{"formula": "CH4N2S", "sg": "P21212", "xc": "rVV10", "remark": "doubtful", "hole eff. mass (directional harmonic avg.) [m_0]": 1.790}
{"formula": "CH3N3O2S", "sg": "P-1", "case": "uniaxially strained by +3% along [001]", "xc": "LDA", "hole eff. mass (directional harmonic avg.) [m_0]": 5.257}